Task: estimate the r2SCAN result for Ba-substituted m-phase HfO2 (P21/c) with a Ba cation fraction of 6.25% and a compensating O-vacancy fraction of 3.12% (in-plane lattice fixed to the polar phase's (001) plane at -2% biaxial strain, most stable orientation of this phase, one Hf30Ba2O62 special quasirandom structure) (remark: not checked against measurements; the monoclinic phase is strongly distorted).
Answer: mean static permittivity (at fixed strain) 24.7, static permittivity normal to the film (at fixed strain, with its long axis along the film's normal and its twofold axis in the film's plane) 19.8, mean optical permittivity 4.49, lowest principal static permittivity (at fixed strain) 16.2, middle principal static permittivity (at fixed strain) 20.1 and highest principal static permittivity (at fixed strain) 37.9

Task: estimate the r2SCAN result for Zn on Si's site next to interstitial H in diamond cubic Si [Fd-3m] (in its lowest form at each charge).
Answer: transition level above valence band (0/-1) 0.12 eV, pressure coefficient of the transition level's height above the valence band (0/-1) -5 meV/GPa and pressure coefficient of the transition level's depth below the conduction band (0/-1) -13 meV/GPa